{"compound": "CsLi₂(OH)₃", "space_group": "P2₁/m", "method": "r2SCAN", "bulk modulus [GPa]": 28}
{"compound": "CsB7O10(OH)2", "space_group": "C2/c", "method": "r2SCAN", "bulk modulus [GPa]": 36}
{"compound": "Cs₃Gd(PO₄)₂", "space_group": "P2₁", "method": "r2SCAN", "bulk modulus [GPa]": 40}
{"compound": "Sc₄Pt₂Au", "space_group": "R-3m", "method": "r2SCAN", "bulk modulus [GPa]": 113}
{"compound": "Pr(SO4)(OH)", "space_group": "P21/c", "method": "r2SCAN", "bulk modulus [GPa]": 86}
{"compound": "lithium closo-decaborate (Li₂B₁₀H₁₀)", "space_group": "P6₄22", "method": "r2SCAN", "bulk modulus [GPa]": 18}
{"compound": "BaPd₂P₂", "space_group": "P4/mmm", "method": "r2SCAN", "bulk modulus [GPa]": 66}
{"compound": "LaPd₇Bi₂", "space_group": "I4/mmm", "method": "r2SCAN", "bulk modulus [GPa]": 110}
{"compound": "InSeS", "space_group": "P21/c", "method": "r2SCAN+rVV10", "bulk modulus [GPa]": 36}
{"compound": "Sc₅MgIn₂", "space_group": "Amm2", "method": "r2SCAN", "bulk modulus [GPa]": 64}
{"compound": "Ti6PtSb", "space_group": "Pm-3", "method": "r2SCAN", "bulk modulus [GPa]": 142}
{"compound": "NdPt2B", "space_group": "P6222", "method": "r2SCAN", "bulk modulus [GPa]": 154}
{"compound": "CaMg₇Al₅", "space_group": "Imm2", "method": "r2SCAN", "bulk modulus [GPa]": 52}
{"compound": "Au5SnSi", "space_group": "P4/mmm", "method": "r2SCAN", "bulk modulus [GPa]": 118}
{"compound": "Zr2Fe3Al", "space_group": "P63/mmc", "method": "r2SCAN", "bulk modulus [GPa]": 129}
{"compound": "Na₂Ti₃Cl₈", "space_group": "C2/m", "method": "r2SCAN+U", "bulk modulus [GPa]": 25}
{"compound": "Sc3Al", "space_group": "P63/mmc", "method": "r2SCAN", "bulk modulus [GPa]": 68}
{"compound": "Sc₆CSe₅", "space_group": "C2/m", "method": "r2SCAN", "bulk modulus [GPa]": 88}
{"compound": "Sr₄PtAu₃", "space_group": "Pmm2", "method": "r2SCAN", "bulk modulus [GPa]": 46}
{"compound": "C₁₀H₁₆Cl₂N₄", "space_group": "C2/c", "method": "r2SCAN+rVV10", "bulk modulus [GPa]": 15}
{"compound": "Rb₂ThSi₃O₉", "space_group": "P6₃/m", "method": "r2SCAN", "bulk modulus [GPa]": 55}
{"compound": "yttrium orthoaluminate (YAlO₃)", "space_group": "Imma", "measured": "YAlO3 (GdFeO3-type perovskite, Pnma): bulk modulus = 192 GPa (isothermal, from high-pressure compression)", "method": "r2SCAN", "bulk modulus [GPa]": 207}
{"compound": "cesium aluminate (CsAlO₂)", "space_group": "Fd-3m", "method": "r2SCAN", "bulk modulus [GPa]": 102}
{"compound": "CaRhP", "space_group": "P2₁3", "method": "r2SCAN", "bulk modulus [GPa]": 101}